* Sr3CoGaO6 (space group R-3c), non-spin-polarized: r2SCAN volume 12.6 Å³ per atom
* Pd2Ag2Zn (space group I4/mmm): r2SCAN volume 15.5 Å³ per atom